With DFT-HSE06, we obtain for interstitial Ti in orthorhombic HfO2 (Pca2_1) a Ti–O nearest-neighbour bond length for charge +4 of 1.86 angstrom, a Ti–O nearest-neighbour bond length for charge +3 of 1.92 angstrom, a Ti–O nearest-neighbour bond length for charge +2 of 1.93 angstrom, a Ti–O nearest-neighbour bond length for charge +1 of 1.96 angstrom, a Ti–O nearest-neighbour bond length for charge 0 of 2.04 angstrom and a Ti–O nearest-neighbour bond length for charge -2 of 2.04 angstrom.